Calculated properties

| Crystal | Symmetry | Method | Harmonic average of the effective mass of holes over crystal directions [m₀] | Optical transition energy (median) [eV] |
|---|---|---|---|---|
| Be<sub>8</sub>CoIrAl<sub>2</sub> | P-4m2 | PBEsol | 0.317 | 2.813 |